## Zr2Sn2S4Te3Se, sheet
MACE-MPA-0 (machine-learned potential) results
alloy formation energy referenced to the corresponding ZrSnS2Se2 and ZrSnS2Te2 sheets: 2.037 meV/atom

## Zr2Sn2S4TeSe3, sheet
revPBE results
alloy formation energy referenced to the corresponding ZrSnS2Se2 and ZrSnS2Te2 sheets: 1.844 meV/atom